Computed values

Crystal & Symmetry & Case & Functional & Result \\
\hline
tetragonal YZrAu$_{4}$ & P4/mmm & - & DFT (r2SCAN) & plasma frequency 3.70 eV; rms Fermi velocity 5.80 ×10⁵ m/s; resistivity times mean free path 21.4 ×10⁻¹⁶ Ω m²; lowest plasma frequency 2.46 eV; highest plasma frequency 4.19 eV; resistivity times mean free path along best axis 16.5 ×10⁻¹⁶ Ω m² \\
monoclinic La$_{3}$SbAsN & P2$_{1}$/m & - & r²SCAN+SOC & valence spin splitting 0.00 meV; valence spin splitting coefficient α 0.00 eV Å; conduction spin splitting 0.00 meV; conduction spin splitting coefficient α 0.00 eV Å \\
orthorhombic La$_{2}$Te$_{2}$S & Cmc2$_{1}$ & - & r²SCAN+SOC & valence spin splitting 17 meV; valence spin splitting coefficient α 0.19 eV Å; conduction spin splitting 0.00 meV; conduction spin splitting coefficient α 0.05 eV Å \\
Cs2RhCl4F2 & C2/m & - & r²SCAN+rVV10 shifted to the HSE06 gap & refractive index at long wavelengths 1.85; electronic permittivity 3.42; refractive index at 589 nm 1.76; birefringence at long wavelengths 0.148; birefringence at 589 nm 0.377; onset of direct absorption at 1 per μm 1.79 eV \\
monoclinic MgMnF$_{4}$ & P2$_{1}$/c & - & r²SCAN+U & field gradient Vzz (Mg) 0.51 ×10²¹ V/m²; field gradient's asymmetry (Mg) 0.96; quadrupole coupling size (Mg) 2.46 MHz; highest NQR line (Mg) 0.657 MHz; field gradient Vzz (Mn) 3.74 ×10²¹ V/m²; field gradient's asymmetry (Mn) 0.16 \\
trigonal Ba$_{3}$ZnNp$_{2}$O$_{9}$ & P$\bar{3}$m1 & - & DFT (r2SCAN) & net magnetic moment 0.00 μB/atom \\
triclinic KCu(SO$_{4}$)$_{2}$ & P$\bar{1}$ & - & DFT (r2SCAN) & calculated least direct gap 1.10 eV \\
monoclinic CaThSi$_{2}$O$_{7}$ & C2 & - & DFT (r2SCAN) & field gradient Vzz (Ca) 2.93 ×10²¹ V/m²; field gradient's asymmetry (Ca) 0.51; quadrupole coupling size (Ca) 2.89 MHz; highest NQR line (Ca) 0.602 MHz; field gradient Vzz (Th) 49.7 ×10²¹ V/m²; field gradient's asymmetry (Th) 0.63 \\
WPd2 & Immm & - & DFT (r2SCAN) & bulk modulus 262 GPa \\
tetragonal Li$_{5}$SbS & P4/mmm & - & DFT (r2SCAN) & formation energy -1.01 eV/atom \\
BaU2Te5 & I4/mcm & - & r²SCAN+rVV10 & largest spin moment within a sphere 2.15 μB; mean spin splitting in the top 1 eV of filled states 0.040 eV; mean spin splitting in the bottom 1 eV of empty states 0.026 eV; best other order less best altermagnet -0.4 meV per magnetic atom \\
calcite-type manganous carbonate & - & - & r²SCAN+U & electron mass (in the ab plane) 1.2 m_e; electron mass (along c) 3.7 m_e \\
triclinic ZnMnP$_{2}$O$_{7}$ & P$\bar{1}$ & - & r²SCAN+U & volume 11.1 Å³/atom \\
RhAl4Ge & I41/amd & - & DFT (r2SCAN) & states at the Fermi level 0.27 per eV per atom \\
hexagonal CaLaTe$_{2}$ & P6$_{3}$/mmc & - & r²SCAN+rVV10 & mean Bader basin volume (Ca) 14.5 Å³; mean Bader basin volume (La) 27.9 Å³; mean Bader basin volume (Te) 44.6 Å³ \\
tetragonal BaGa$_{4}$Al$_{3}$ & P4/mmm & - & DFT (r2SCAN) & interband ε2 (3 eV) 18; interband ε2 (5 eV) 4.6 \\
Ca2Mn2As2N & I4/mmm & - & r²SCAN+SOC & magnetic anisotropy constant -0.36 MJ/m³; magnetic anisotropy energy -0.14 meV per magnetic atom \\
tetragonal Ni$_{6}$IrZn & P4/mmm & - & DFT (r2SCAN) & plasma frequency 5.31 eV; rms Fermi velocity 4.03 ×10⁵ m/s; resistivity times mean free path 8.74 ×10⁻¹⁶ Ω m²; lowest plasma frequency 4.92 eV; highest plasma frequency 5.50 eV; resistivity times mean free path along best axis 7.78 ×10⁻¹⁶ Ω m² \\
ScPuI4 & P2/m & - & r²SCAN+rVV10 & sizes of spin moments (with spin-orbit coupling, Sc) 0.69 μB; sizes of spin moments (with spin-orbit coupling, Pu) 5.25 μB \\
CaSbO3 & R3 & - & DFT (r2SCAN) & mean Bader charge (Ca) 1.60 e; mean Bader charge (Sb) 2.47 e; mean Bader charge (O) -1.36 e \\
rhombohedral Li$_{4}$TmY$_{3}$Te$_{8}$ & R$\bar{3}$m & - & r²SCAN+rVV10 & electron mass (in the ab plane) 0.41 m_e; electron mass (along c) 0.54 m_e \\
triclinic C$_{26}$H$_{34}$N$_{2}$O$_{4}$S$_{4}$ & P$\bar{1}$ & - & r²SCAN+rVV10 shifted to the HSE06 gap & calculated onset above band gap 0.23 eV; onset of direct absorption at 10 per μm 1.87 eV; direct absorption at 589 nm 12 per μm; efficiency of an ideal solar cell 0.5 μm thick by direct absorption 21.2 % \\
monoclinic Pb$_{3}$Gd$_{8}$O$_{8}$ & C2/m & - & DFT (r2SCAN) & volume 20.0 Å³/atom \\
BaAgSnTe3 & P21/m & - & r²SCAN+rVV10 & mean Bader basin volume (Ag) 20.9 Å³; mean Bader basin volume (Ba) 28.6 Å³; mean Bader basin volume (Sn) 22.9 Å³; mean Bader basin volume (Te) 41.3 Å³ \\
NbRh & P2/m & - & DFT (r2SCAN) & electrons per atom (filled shells, Nb 4d) 4.1; band centre from the Fermi level (filled shells, Nb 4d) -2.45 eV; electrons per atom (filled shells, Rh 4d) 8.2; band centre from the Fermi level (filled shells, Rh 4d) -3.03 eV \\
Ag2 Ga1 Sc1 Se4 & I4̄, #82 & - & r²SCAN+rVV10 & energy above hull 101 meV/atom; cohesive energy 3.85 eV/atom; density 5.19 g/cm³ \\
CsLaTe3O8 & P-1 & - & DFT (r2SCAN) & electrons per atom (filled shells, Cs 5p) 6.0; band centre from the valence band top (filled shells, Cs 5p) -6.37 eV; electrons per atom (filled shells, La 5d) 1.1; band centre from the valence band top (filled shells, La 5d) -2.93 eV; electrons per atom (filled shells, La 4f) 0.2; band centre from the valence band top (filled shells, La 4f) -1.82 eV \\
orthorhombic Ca$_{2}$AuSb & Amm2 & 121Sb Mössbauer spectrum & r²SCAN+rVV10 & isomer shift against InSb (Sb) 1.21 mm/s; quadrupole coupling (Sb) 6.34 mm/s; field gradient Vzz (Sb) -14.5 ×10²¹ V/m²; field gradient's asymmetry (Sb) 0.39 \\
orthorhombic V$_{6}$Mn$_{5}$Ir & Immm & - & DFT (r2SCAN) & elastic constant (C44) 95.9 GPa; elastic constant (C55) 77.8 GPa; elastic constant (C66) 94.8 GPa \\
rhombohedral Ba$_{2}$ScWO$_{6}$ & R$\bar{3}$m & - & hybrid DFT (HSE06) & calculated least direct gap 1.18 eV \\
Y3Ni8Ag & R3m & - & DFT (r2SCAN) & formation energy -0.32 eV/atom \\
orthorhombic ScMnFe & Imma & - & DFT (r2SCAN) & plasma frequency 2.31 eV; rms Fermi velocity 1.75 ×10⁵ m/s; resistivity times mean free path 16.7 ×10⁻¹⁶ Ω m²; lowest plasma frequency 2.02 eV; highest plasma frequency 2.54 eV; resistivity times mean free path along best axis 14.5 ×10⁻¹⁶ Ω m² \\